Simulation summary

At the B3LYP-D4/C-PCM with no outer waters level, aqueous [Pt(C3H4N2)2(H2O)2]²⁺ (square planar, singlet, ligand bound by 2 ring N, protonated at ring N ×2; ligand, in any protonation state: pyrazole) shows a bond distance from Pt to the endocyclic N atom of the ligand of 1.987 Å and a r(Pt–O_water) of 2.080 Å.